Calculated properties

r²SCAN+rVV10 predicts that wurtzite AlN with La on 8.33% of the cation sites ((0001) film at +1% biaxial strain, one quasi-random Al44La4N48 cell) has a density ρ of 3.711 g/cm3, an effective polar phonon frequency normal to the c axis of 577 1/cm and an effective polar phonon frequency along c of 521 1/cm. r²SCAN+rVV10 predicts that tetragonal (P42/nmc) HfO2 with Al on 6.25% of the cation sites and compensating vacancies on 1.56% of the O sites (clamped to the polar phase's (111) plane at +3% biaxial strain, in its own lowest orientation, one quasi-random Hf30Al2O63 cell) (remark: the tetragonal cell is distorted, and is tetragonal only on average) has a density ρ of 9.908 g/cm3 and an effective frequency of the polar phonons of 215 1/cm.